Computed values

| Formula | Space group | Theory | Wavelength of the dip in R(λ) [nm] | R at the reflectance dip [%] |
|---|---|---|---|---|
| Bi3 La1 Mg2 | Pmc2<sub>1</sub>, no. 26 | r2SCAN+rVV10 | 440 | 48 |
| Ba2Ir2In | C2/c | DFT-r2SCAN | 430 | 45 |
| Mn1 O6 Pt1 Sr2 | I4/m, no. 87 | r2SCAN+U | 430 | 18 |
| O1 Sb3 Sr4 Tl1 | I4/mcm, no. 140 | r2SCAN+rVV10 | 510 | 33 |